Calculated properties

* Hg5SSe2Te2 (R3m): r²SCAN+D3(BJ) calculated band gap 0.00 eV
* hexagonal NbSeS (P6̄m2): HSE03 calculated band gap 0.00 eV
* rhombohedral KO₃Br (R3m), (0001) biaxial strain, ε = -2%: PBEsol+D3 (remark: doubtful: it relaxed to a cell whose proportions differ from the given one's by over 8%) calculated band gap 2.78 eV
* wurtzite boron nitride: HSE06@PBE calculated band gap 6.59 eV; vs lab value: BN (h-BN, P63/mmc): band gap 5.9 eV (approximate)